First-principles data

Crystal	Case	Functional	Remark	Result
reaction RuF5* + Zn* → RuF4* + ZnF* on the Ru(0001) surface	-	r2SCAN+rVV10//rev-vdW-DF2	this method puts whole depositions too far uphill	reaction energy with each species adsorbed separately -0.50 eV
HCOOH* dissociation to CHOH* + O* on O/Mo(110) with an initial coverage of 10.7 O atoms/nm²	1.12 nm² surface supercell	RPBE//rev-vdW-DF2	not checked against measurements; the layer rearranges into a lower form than its reference; the layer has a lower arrangement that the search missed	reaction energy with each species adsorbed separately -0.74 eV
silanol-terminated SiO2(101) in the α-cristobalite structure, αOH = 4.9 OH/nm² (single silanols only)	reaction O-Hf(C5H5)(NMe2)2* + OH → O-Hf(C5H5)(NMe2)(NMeCH2)* + H2O (hydrogen abstraction by a radical; following O-H* + HfCp(NMe2)3 → O-Hf(C5H5)(NMe2)2* + HNMe2; the grafted Hf is bonded to one O of the surface), surface cell area 1.63 nm²	rev-vdW-DF2//r2SCAN+rVV10	not checked against measurements	ΔE_rxn from the separated reactants to the separated products -1.40 eV; E(separated products, best site found) − E(separated reactants) -1.46 eV